Computed values

We ran r²SCAN+rVV10 on 1T-Nb2CS2 (along: 0 0 1) and found that its ideal tensile strength is 1.9 GPa and its tensile strain at the peak stress is 8 %.